DFT results

Task: estimate the r²SCAN+rVV10 result for Au-197 Mossbauer data on SrPtAuBi₂ [P2₁/m].
Answer: QS(Au) 0.53 mm/s, principal EFG component Vzz at the Au site 4.78 ×10²¹ V/m² and Au quadrupolar asymmetry parameter ηQ 0.55

Q: What does r2SCAN meta-GGA give for Au-197 Mossbauer data on Y₃Ir₂AuIn₃ [P6̄2m]?
A: The QS(Au) is 1.31 mm/s, the principal EFG component Vzz at the Au site is 12.4 ×10²¹ V/m² and the Au quadrupolar asymmetry parameter ηQ is 0.00.

Task: estimate the r2SCAN meta-GGA result for the 193Ir Mössbauer spectrum of YMg4Ir [Pmma].
Answer: QS(Ir) -1.69 mm/s, principal EFG component Vzz at the Ir site -10.6 ×10²¹ V/m² and Ir quadrupolar asymmetry parameter ηQ 0.47

Task: estimate the r²SCAN+rVV10 result for the 197Au Mössbauer spectrum of RbZnAuSe2 [Cmme].
Answer: QS(Au) -5.05 mm/s, principal EFG component Vzz at the Au site -44.5 ×10²¹ V/m² and Au quadrupolar asymmetry parameter ηQ 0.65

Task: estimate the r2SCAN meta-GGA result for Ir-193 Mossbauer data on GdCrIrO₆ [P3̄1c].
Answer: QS(Ir) 1.06 mm/s, principal EFG component Vzz at the Ir site 6.85 ×10²¹ V/m² and Ir quadrupolar asymmetry parameter ηQ 0.00

Q: What does r2SCAN meta-GGA give for the 197Au Mössbauer spectrum of Rh3AuZn4 [Pmmm]?
A: The QS(Au) is 2.35 mm/s, the principal EFG component Vzz at the Au site is 21.9 ×10²¹ V/m² and the Au quadrupolar asymmetry parameter ηQ is 0.27.

Task: estimate the r2SCAN meta-GGA result for Au-197 Mossbauer data on Zr₃NiRhAuZn₃ [P6̄].
Answer: QS(Au) 1.91 mm/s, principal EFG component Vzz at the Au site 18.0 ×10²¹ V/m² and Au quadrupolar asymmetry parameter ηQ 0.00

Q: What does r2SCAN meta-GGA give for Au-197 Mossbauer data on Ba₂AgAu₂ [P4/mbm]?
A: The QS(Au) is 1.68 mm/s, the principal EFG component Vzz at the Au site is 15.8 ×10²¹ V/m² and the Au quadrupolar asymmetry parameter ηQ is 0.07.

Q: What does r2SCAN meta-GGA give for Au-197 Mossbauer data on Sc₃RuAu₂ [P4/mmm]?
A: The QS(Au) is -0.84 mm/s, the principal EFG component Vzz at the Au site is -7.95 ×10²¹ V/m² and the Au quadrupolar asymmetry parameter ηQ is 0.00.

Q: What does r²SCAN+rVV10 give for Au-197 Mossbauer data on Au₃ZrTe₄ [P4̄3m]?
A: The QS(Au) is -0.92 mm/s, the principal EFG component Vzz at the Au site is -8.67 ×10²¹ V/m² and the Au quadrupolar asymmetry parameter ηQ is 0.00.

Q: What does r2SCAN meta-GGA give for Au-197 Mossbauer data on Cu₆AuZn [P6̄m2]?
A: The QS(Au) is 0.45 mm/s, the principal EFG component Vzz at the Au site is 4.24 ×10²¹ V/m² and the Au quadrupolar asymmetry parameter ηQ is 0.00.

Task: estimate the r2SCAN meta-GGA result for Au-197 Mossbauer data on Fe₂AuAl [I4/mmm].
Answer: QS(Au) -2.44 mm/s, principal EFG component Vzz at the Au site -23.0 ×10²¹ V/m² and Au quadrupolar asymmetry parameter ηQ 0.00

Task: estimate the r2SCAN meta-GGA result for Au-197 Mossbauer data on PdAu₂O₄ [P4/ncc].
Answer: QS(Au) 0.89 mm/s, principal EFG component Vzz at the Au site 8.13 ×10²¹ V/m² and Au quadrupolar asymmetry parameter ηQ 0.45

Task: estimate the r2SCAN meta-GGA result for Au-197 Mossbauer data on CaPtAuGe₂ [P4/nmm].
Answer: QS(Au) -0.23 mm/s, principal EFG component Vzz at the Au site -2.15 ×10²¹ V/m² and Au quadrupolar asymmetry parameter ηQ 0.00

Q: What does r²SCAN+rVV10 give for the 197Au Mössbauer spectrum of AgAuSe4 [P21/m]?
A: The QS(Au) is 2.35 mm/s, the principal EFG component Vzz at the Au site is 22.1 ×10²¹ V/m² and the Au quadrupolar asymmetry parameter ηQ is 0.10.

Q: What does r2SCAN meta-GGA give for the 197Au Mössbauer spectrum of MnPt6Au [P4/mmm]?
A: The QS(Au) is 0.33 mm/s, the principal EFG component Vzz at the Au site is 3.07 ×10²¹ V/m² and the Au quadrupolar asymmetry parameter ηQ is 0.00.

Q: What does r2SCAN meta-GGA give for Ir-193 Mossbauer data on K₃IrO₄ [I4/mmm]?
A: The QS(Ir) is 4.12 mm/s, the principal EFG component Vzz at the Ir site is 26.7 ×10²¹ V/m² and the Ir quadrupolar asymmetry parameter ηQ is 0.00.

Q: What does r2SCAN meta-GGA give for Ir-193 Mossbauer data on Ir₂Ta₉S₆ [P6̄2m]?
A: The QS(Ir) is 4.17 mm/s, the principal EFG component Vzz at the Ir site is 27.1 ×10²¹ V/m² and the Ir quadrupolar asymmetry parameter ηQ is 0.00.

Task: estimate the r2SCAN meta-GGA result for the 197Au Mössbauer spectrum of Ag3AuSn6 [P21/c].
Answer: QS(Au) 0.59 mm/s, principal EFG component Vzz at the Au site 5.32 ×10²¹ V/m² and Au quadrupolar asymmetry parameter ηQ 0.55

Task: estimate the r2SCAN meta-GGA result for Au-197 Mossbauer data on CaAu₂Zn₆ [P4/mmm].
Answer: QS(Au) -1.88 mm/s, principal EFG component Vzz at the Au site -17.8 ×10²¹ V/m² and Au quadrupolar asymmetry parameter ηQ 0.00

Task: estimate the r²SCAN+rVV10 result for the 197Au Mössbauer spectrum of Cs3AuBrF [P21/m].
Answer: QS(Au) -0.26 mm/s, principal EFG component Vzz at the Au site -2.42 ×10²¹ V/m² and Au quadrupolar asymmetry parameter ηQ 0.14

Q: What does r2SCAN meta-GGA give for the 193Ir Mössbauer spectrum of LaAlIrO6 [P-31c]?
A: The QS(Ir) is 0.75 mm/s, the principal EFG component Vzz at the Ir site is 4.80 ×10²¹ V/m² and the Ir quadrupolar asymmetry parameter ηQ is 0.21.

Q: What does r2SCAN meta-GGA give for the 193Ir Mössbauer spectrum of Ti3Ir2Zn [P4/mmm]?
A: The QS(Ir) is -1.99 mm/s, the principal EFG component Vzz at the Ir site is -12.9 ×10²¹ V/m² and the Ir quadrupolar asymmetry parameter ηQ is 0.00.

Task: estimate the r2SCAN meta-GGA result for Au-197 Mossbauer data on SrMgAu₂Ga [I4̄m2].
Answer: QS(Au) 2.11 mm/s, principal EFG component Vzz at the Au site 18.7 ×10²¹ V/m² and Au quadrupolar asymmetry parameter ηQ 0.61